{"formula": "Hf2O3(OH)2", "sg": "P21/m", "xc": "DFT-HSE06", "heat of formation [eV/atom]": -2.67}
{"formula": "alpha-PbO2-type germanium dioxide", "sg": "#60", "xc": "DFT-HSE06", "theoretical band-gap energy [eV]": 3.98, "observed": "GeO2 (rutile, P42/mnm): band gap = 4.68 eV"}
{"formula": "cesium auride (CsAu)", "sg": "#225", "xc": "DFT-HSE06", "theoretical Eg (direct) [eV]": 2.36}
{"formula": "GeNBr", "sg": "#29", "xc": "r2SCAN+D4", "heat of formation [eV/atom]": -0.41}
{"formula": "Cs₂Li₂CrSe₄", "sg": "#72", "case": "double counting: following, kelvin: 600", "xc": "PBEsol+DMFT at 600 K", "relative spectral weight of the magnetic ions at the poorer edge of that gap [%]": 48}
{"formula": "half-Heusler LiMgSb", "xc": "r2SCAN+rVV10", "B0 [GPa]": 39}
{"formula": "Ni5Be3", "sg": "P4/mmm", "xc": "DFT-PBEsol", "crystal density [g cm⁻³]": 7.36, "DOS at EF [per eV per atom]": 0.57}
{"formula": "Fe₃TiO₆", "sg": "#1", "xc": "r2SCAN+U", "heat of formation [eV/atom]": -2.10}